FeSe, sheet, -1.5% biaxial strain in its plane; PET-OMat-S (machine-learned potential); elastic strain energy: 3.799 meV per atom; mean normal membrane stress (tension positive): -1.259 N/m
In3GaSe3S [P3m1]; rVV10; lowest zone-centre optic mode frequency (negative when imaginary): 15.94 cm-1
NbTi [Pm-3m]; DFT (PBEsol); D_calc: 6.987 g/cm3; mean nearest-neighbour (NN) spacing: 2.790 angstrom; length of lattice vector a: 3.222 angstrom; average distance from the Ti site to its 8 nearest neighbors: 2.790 angstrom
cubic Rb2KInF6, biaxially strained by +3.6% in the (001) plane; r2SCAN meta-GGA; D_calc: 3.609 g/cm3; mean nearest-neighbour (NN) spacing: 2.362 angstrom; d_min(In–first shell): 2.062 angstrom; first-shell In bond distance (max.): 2.106 angstrom; strain perpendicular to the (001) plane: -0.994 %
Pb3Zr2Te7 [I4/mmm]; PET-OMat-S (machine-learned potential) (remark: without LO-TO splitting); highest-frequency Γ mode without LO–TO splitting: 223 cm-1
Zr4GeAlC2 [P-6m2]; DFT (PBEsol); electronic density of states near the Fermi level (within about 0.2 eV): 0.371 states/eV per atom
Pb2ZrTiO6 [I4/m], biaxially strained by -1.5% in the (001) plane; DFT (PBE) (remark: doubtful); m_e*: 0.81 m_e
HgRuP2 [R3m], pressurized to 6 GPa; rev-vdW-DF2; mean atomic volume: 20.0 A^3/atom
ordered AlAs0.5Sb0.5 [P3m1], -3% biaxial strain in (0001), no Poisson relaxation; DFT (PBEsol); calculated band-gap energy: 0.47 eV
GeSiN2O [Cm], ε_[010] = +3%, uniaxial; DFT (PBE); length of lattice vector a: 5.630 angstrom; b-axis lattice constant: 9.476 angstrom; c-axis lattice parameter: 5.027 angstrom; D_calc: 3.585 g/cm3; mean nearest-neighbour (NN) spacing: 1.739 angstrom; d_min(Ge–first shell): 1.798 angstrom
GaP [F-43m], in the InP lattice; r2SCAN meta-GGA; bulk modulus B: 22 GPa [lab value: unstrained GaP (zincblende, F-43m): bulk modulus = 88.7 GPa]
HfZrCrN3 [P3m1]; PET-OMat-S (machine-learned potential); mean atomic volume: 10.8 A^3/atom
ZrSiC2 [P-6m2]; rev-vdW-DF2 (remark: without LO-TO splitting); highest-frequency Γ mode without LO–TO splitting: 768 cm-1
Hg6SSe5 [P3m1]; AM05; mean atomic volume: 28.1 A^3/atom
BaMgGe [F-43m]; SevenNet-l3i5 (machine-learned potential); formation energy: -0.38 eV atom⁻¹
ordered Ge0.75Si0.25O2 [R-3], +2.4% biaxial strain in (0001), no Poisson relaxation; DFT (PBEsol); mean nearest-neighbour (NN) spacing: 1.891 angstrom; d_min(O–first shell): 1.858 angstrom; first-shell O bond distance (max.): 1.992 angstrom
InGa4As2Sb3 [I-4m2], biaxially strained by +1.6% in the (001) plane; DFT (PBEsol) (remark: doubtful); elastic strain energy: 3.349 meV per atom
Ag3NO4 [P-43n]; HSEsol; calculated band-gap energy: 1.34 eV
TaWMo2 [P2/m]; DFT (PBEsol); calculated band-gap energy: 0.00 eV
Li2InFeO4 [I-4m2], [100]–[001] shear strain: +3.6%; DFT (PBE); electronic density of states near the Fermi level (within about 0.2 eV): 0.494 states/eV per atom; near-E_F spin polarization: -39.37 %; max. atomic spin moment m_s: 3.518 μ_B
MoAl2B2 [Imm2]; MACE-MPA-0 (machine-learned potential); formation energy: 0.01 eV atom⁻¹
ordered Mg0.2Zn0.8S [I-4m2]; MACE-MPA-0 (machine-learned potential); mean atomic volume: 20.8 A^3/atom
HfSeTe, ultrathin sheet; PW91; electronic density of states near the Fermi level (within about 0.2 eV): 0.233 states/eV per atom
ordered Zr0.5Hf0.5O2 [P-4m2], in the ZrTiO4 lattice; WC (remark: doubtful); m_h* (harmonic average over directions): 1.191 m_e